DFT results

CsRu2As2 in I4/mmm, (101) surface, 7.7 Å film by hybrid DFT (HSE06) => WF 3.9 eV